Simulation summary

Crystal; Space group; Case; Method; Remark; Result; experiment
AlFeBi2O6; No. 146; tin replacing bismuth (site 1 of 2), 1 of 8 replaced; PBEsol; not the ground state; "net spin moment of the cell 19 μB; largest spin moment on one atom 3.882 μB"; -
ZrSnS4; No. 156; -; PBE+D3(BJ); -; "lattice constant a 3.652 Å; lattice constant c 23.23 Å"; -
zinc blende aluminum arsenide; -; -; PET-MAD-S 1.6+D3(BJ) (machine-learned potential); -; "longitudinal speed of sound in a polycrystal 5.742 km/s; transverse speed of sound in a polycrystal 3.269 km/s; elastic Debye temperature 382.7 K"; longitudinal speed of sound = 5.7 km/s (approximate, derived from GaAs/AlAs superlattice line frequencies with elastic model, along growth axis, Raman folded acoustic phonons), Debye temperature = 417 K (cubic, 300 K)
ordered PbSe0.8Te0.2; No. 166; -; PBEsol; -; "elastic constant C33 73.74 GPa; elastic constant C44 47.50 GPa; Poisson's ratio (Hill average) 0.260; longitudinal speed of sound in a polycrystal 3.301 km/s; transverse speed of sound in a polycrystal 1.879 km/s; elastic Debye temperature 201.6 K"; -
ScGa2N3; No. 186; carbon replacing nitrogen (next to 3 Ga and 1 Sc), 1 of 24 replaced; HSE06+D3(BJ); -; "computed gap between filled and empty levels 1.397 eV; net spin moment of the cell 1 μB; largest spin moment on one atom 0.450 μB"; -
Bi2MnTe4; No. 166; -; HSE06; -; net moment 0.7 μB/atom; -
ordered Ba0.5Ca0.5F2(11-20) surface; No. 166; film 4.1 angstroms in thickness; PBEsol; -; ionization energy 6.9 eV; -
1T-tin(IV) selenide; -; nanosheet, 3-layer; PBE+D3(BJ); -; mean electron mass 0.45 m_e; -
In3PAsSb(11-20) surface; No. 156; film 4.3 angstroms in thickness; PBEsol; -; "mean distance to the nearest neighbour 2.572 Å; distance between the film's outermost nuclei 3.199 Å; shortest distance between two atoms 2.487 Å"; -
zinc blende beryllium selenide; -; -; PBEsol; -; lattice constant a 5.135 Å; a = 5.14 Å (cF8)
hexagonal tungsten disilicide; -; neutral vacant tungsten site, 27-site supercell, μ_W at the W-rich limit; PET-MAD-S 1.6 (machine-learned potential); -; defect formation energy 2.1 eV; -
HgNa2SI; No. 123; -; PBE; -; "shear modulus (Hill average) 8.35 GPa; Young's modulus (Hill average) 22.10 GPa; highest zone-centre vibration of the computed cell 265.8 cm⁻¹"; -